When the chromium–zinc complex (Cr_i–Zn_Si) in Si (charge 0, spin 2, about Cs symmetry, nucleus: Si with 4 Si at 2.33 to 2.36 Å, 4.86 Å from the atom with the most spin, mean of 2 alike) is calculated with HSE (remark: the isotropic part lacks core polarization), the ²⁹Si principal hyperfine coupling constant (smallest in magnitude) is -5.68 MHz, the ²⁹Si A-tensor principal component of second-largest magnitude is -5.77 MHz and the largest-magnitude principal value of the ²⁹Si hyperfine tensor is -6.29 MHz.
When vanadium incorporated on the silicon sublattice complexed with germanium incorporated on the silicon sublattice in 4H-SiC in P63mc, hexagonal (4H polytype, charge 0, spin 1/2, on the hexagonal site of Si and the quasi-cubic site of Si, about Cs symmetry, nucleus: Si with 4 C at 1.86 to 1.89 Å, 3.09 Å from the atom with the most spin, mean of 2 alike) is calculated with HSE (remark: the isotropic part lacks core polarization), the ²⁹Si principal hyperfine coupling constant (smallest in magnitude) is -21.9 MHz, the ²⁹Si A-tensor principal component of second-largest magnitude is -22.3 MHz and the largest-magnitude principal value of the ²⁹Si hyperfine tensor is -26.4 MHz.